We ran r2SCAN+rVV10 on GdScS$_{3}$ (Pnma) and found that its shear modulus is 40 GPa and its Young's modulus is 104 GPa.

We ran r2SCANh on monoclinic barium orthotitanate and found that its net moment is 0.00 μB per atom.